DFT results

| Formula | Space group | Case | Method | Work function φ [eV] |
|---|---|---|---|---|
| (10-10) BaSr surface | P-3m1, trigonal | t_film = 7.4 Å | PBEsol | 2.46 |
| (101) WFe5Al4 surface | P4/mmm, tetragonal | t_film = 11.3 Å | PBEsol | 4.23 |